Calculated properties

Q: What does rev-vdW-DF2//r²SCAN+rVV10 give for tricarbonyl(trimethylenemethane)ruthenium adsorbed on a full inhibitor layer of 2,2,6,6-tetramethyl-3,5-heptanedione (enol) (bound by Hthd → C11H19O2* + ½ H2; 1.9 per nm²) on pristine Ru(0001) (surface cell area 1.57 nm²) (remark: not checked against measurements; the adsorbed precursor has a lower state, perhaps behind a barrier)?
A: The molecular E_ads, negative for exothermic adsorption is -0.46 eV.

Task: estimate the rev-vdW-DF2//r²SCAN+rVV10 result for tricarbonyl(cycloheptatriene)molybdenum adsorbed on a full inhibitor layer of acetic acid (bound by AcOH + OH* → C2H3O2* + H2O; 3.4 per nm²), less one molecule per cell, on amorphous SiO2 film surface with an areal OH density of 4.1/nm² (surface cell area 1.45 nm²) (remark: not checked against measurements; one patch of a glass that a learned potential made; the slab has a lower form).
Answer: molecular E_ads, negative for exothermic adsorption -0.69 eV